formula; space group; system; method; remark; result
cubic diamond (C); -; bismuth-vacancy complex (V_C–Bi_C), lowest-energy structure on the migration pathway; PBEsol; "depends on the cell's size; the same calculation in r2SCAN missed its lab check"; "min eig(P_ij), elastic dipole tensor, q = -1, E_F − E_VBM = 0 (positive for expansion) 7.7 eV; intermediate principal value of the elastic dipole tensor (positive = expansive) for charge state -1, Fermi level at the VBM 54.2 eV; largest elastic dipole eigenvalue at charge -1, Fermi energy at the valence-band maximum (positive if the lattice expands) 54.2 eV"
H2O2 adsorbate on a hydroxylated In2O3(111) surface (bixbyite structure) with a bridging OH coverage of 3.4 per nm²; -; molecular adsorption, coverage 0.56 nm⁻²; r2SCAN+rVV10; -; "shortest O-In bond length between adsorbate and surface 2.27 Å; shortest O-H···O hydrogen bond length, from the adsorbate's H to the acceptor 1.50 Å; largest change in oxygen-hydrogen bond length on adsorption 0.067 Å; largest change in oxygen-oxygen bond length on adsorption 0.010 Å"
reaction Al(EtCp)Cl* → Al(EtCp)* + Cl* on Al-terminated NiAl(100); -; -; harmonic transition-state theory on RPBE//rev-vdW-DF2; an adsorbate's ring lies on the surface, and has nearly left its metal; "log10 of the forward rate constant in s⁻¹ at 200 °C 8.7; log10 of the forward rate constant in s⁻¹ at 300 °C 9.5; log10 of the forward rate constant in s⁻¹ at 400 °C 10.0; log10 of the reverse rate constant in s⁻¹ at 300 °C, per site at unit coverages 7.8"
N2H4* + Cl* → NH2NH* + HCl* on Rh(100); -; -; harmonic transition-state theory on optB88-vdW//rev-vdW-DF2; "the same calculation in rev-vdW-DF2 missed its lab check on barriers; only an estimate, as no saddle converged; a reactant or product has no intact minimum"; "log10 k_fwd (s⁻¹ per site, unit coverages) at 200 °C -2.7; log10 k_fwd (s⁻¹ per site, unit coverages) at 300 °C 0.1; log10 k_fwd (s⁻¹ per site, unit coverages) at 400 °C 2.0"
hydroxylated α-Al2O3(1-102), with 4.1 terminal OH and 4.1 bridging OH per nm², after adsorbing 3.3 HF per nm²; -; removal of one surface atom as AlF3(g), periodic surface cell, 1.22 nm² in area; HSE06//r2SCAN+rVV10; "not checked against measurements; an upper bound; the starting surface has a lower form"; lowest-energy removal cost among the sites examined, any ligands taken off the surface 5.82 eV
gaseous IrClBr3; -; name: tribromochloroiridium; binary-encounter-Bethe (BEB) theory on G0W0 levels//ωB97X-D3(BJ); "not checked against measurements; a ground state's spin is unsure"; "total EI cross section (10 eV) 0.130 Å²; total EI cross section (12 eV) 1.25 Å²; total EI cross section (15 eV) 4.64 Å²; total EI cross section (20 eV) 10.3 Å²; total EI cross section (30 eV) 17.0 Å²; total EI cross section (50 eV) 21.7 Å²"
am-Ga2O3; -; "O atom (bonded to 3 Ga; 2.68 Å from the defect) at an O vacancy (charge +2; the missing O was bonded to 3 Ga; nearest metals Ga at 2.1 Å, Ga at 2.2 Å, Ga at 3.0 Å, Ga at 3.1 Å and Ga at 3.3 Å)"; HSE06 on r2SCAN geometries; "such values missed their lab check; a learned potential made the glass"; ¹⁷O quadrupole coupling C_Q (eQV_zz/h) 6.70 MHz
zinc blende GaSb; F-43m, no. 216; platinum interstitial; DD-RSH-CAM; "a lower state may be missing; a further charge may be stable; this method missed its lab check"; sole stable charge state 0.00 e
HfZrO4; Pc; Y on Zr's site next to interstitial H, polar orthorhombic phase, Hf and Zr in alternate (001) planes, charge +1, spin 1/2, about C1 symmetry, nucleus: Hf with 7 O at 2.09 to 2.26 Å, 2.1 Å from the atom with the most spin; HSE06; "a lower, rearranged state exists; the isotropic part lacks core polarization"; "Hf-177 isotropic HFCC -17.9 MHz; ¹⁷⁷Hf anisotropic hyperfine parameter b (A∥ = a + 2b) -0.56 MHz"
amorphous InGaZnO4; -; one Kr atom, at one cell's lowest site, centred 2.27 Å from the nearest atom of the undisturbed glass, closest contact Kr to Zn 2.65 Å; rev-vdW-DF2 on r2SCAN+rVV10 geometries; "not checked against measurements; a learned potential made the glass; bonds of the glass change"; energy of solution from the gas phase (negative if energetically favourable) 1.92 eV
unsaturated bond on a Si atom bonded to three other Si atoms, close to the interface of HfSiO4 on Si(001); -; 0.5 Å into the Si from interface 2, the lower (001) face of Si against HfSiO4, total charge 0, reaction: Si• + HCl → Si-Cl + H; RPBE; "one path at one site in one model; not checked against measurements"; total-energy change from separated reactants to separated products 1.15 eV
amorphous oxide with a metal composition of In:Ga:Zn = 1:3:6; -; Zn atom (bonded to 4 O at 1.95 to 2.06 Å), quenched, defect-free, sample ID 8; LAK on r2SCAN geometries; "such values missed their lab check; a learned potential made the glass"; ⁶⁷Zn quadrupole coupling C_Q (eQV_zz/h) 8.7 MHz
O2 adsorbed on Al-terminated Ni2Al3(10-11); -; -; rev-vdW-DF2; some starts fell apart, so it may be short-lived; "ΔZPE of adsorption 0.03 eV; q_Bader(ads) -1.78 e; adsorption-induced work function shift Δφ for a surface area of 1.21 nm² per adsorbate 0.41 eV; ω_max of the adsorbate (harmonic) 555 cm⁻¹"
tetragonal GeO2; -; nitrogen-fluorine pair (N_O–F_O), charge +1, spin 1/2, about C2v symmetry, nucleus: F with 3 Ge at 2.01 to 2.07 Å, part of the defect, 2.46 Å from the atom with the most spin; PBEsol on HSE06 geometries; -; site spin magnetisation (Voronoi-cell integration) -0.001 electrons
clean Si(001)-2×1, calculated in a cell of four dimers; -; neutral S atom on Si's site, 1.18 nm² cell; r2SCAN+rVV10; the dopant has lost some of that site's bonds; average S–host bond length for S in the sixth atomic layer 2.33 Å
SnO2 (P42/mnm) with P on 2.08% of the Sn sites (5.7×10²⁰ cm⁻³); -; periodic array of neutral dopants, at the undoped r2SCAN lattice, site symmetry mmm; r2SCAN; not checked against measurements; "average P nearest-neighbor distance 1.781 Å; distance from P to its closest neighboring atom 1.765 Å; longest bond length around P 1.813 Å; displacement of the P atom from its ideal lattice site 0.00 Å; average nearest-neighbor distance of the replaced atom in the undoped crystal 2.064 Å"